Calculated properties

Calculations on orthorhombic AlB3N3As in Pmm2 with TPSS (remark: doubtful: it includes the strain energy of another functional's geometry) yield a formation energy of -0.33 eV/atom.

Calculations on ScGa2P2As in P-6m2 with PBE+D3(BJ) yield a formation energy of -0.19 eV/atom.

With MACE-MPA-0 (machine-learned potential), we obtain for CaAl2TiO6 in P4/mmm a formation energy of -2.74 eV/atom.

Calculations on hexagonal Ti3CrMo2N6 in P-6 with DFT-PBEsol yield a formation energy of -1.09 eV/atom.

With DFT-PBEsol, we obtain for cubic caesium lead chloride a formation energy of -1.55 eV/atom.

With SevenNet-l3i5 (machine-learned potential), we obtain for hexagonal Pd4GeTi in P-6m2 a formation energy of -0.55 eV/atom.

With SevenNet-l3i5 (machine-learned potential), we obtain for tetragonal PtCdPb in P-42m a formation energy of -0.23 eV/atom.

With PBE+D3, we obtain for trigonal AuAgBrI in P3m1 a formation energy of -0.26 eV/atom.